Computed values

Lu2O3 (lutetium oxide) [R-3, No. 148] by PBE → bulk modulus 121 GPa [experimental value: Lu2O3 (Ia-3): bulk modulus = 139 GPa (293 K)]
Al6N5P [Cm, No. 8], (001)-plane biaxial strain: -3% by PBE → energy relative to the unstrained cell 21.74 meV/atom, mean in-plane stress, positive in tension -9.931 GPa